First-principles data

With r²SCAN, we obtain for NaSbSe2 (space group #9) a r2SCAN electronic dielectric constant of 8.01.
Calculations on YAuO2 (space group #194) with r²SCAN yield a r2SCAN electronic dielectric constant of 5.13.
Calculations on TlPaF6 (space group #166) with r²SCAN yield a r2SCAN electronic dielectric constant of 2.29.
With r²SCAN, we obtain for orthorhombic lanthanum yttriate (space group #62) a r2SCAN electronic dielectric constant of 4.25.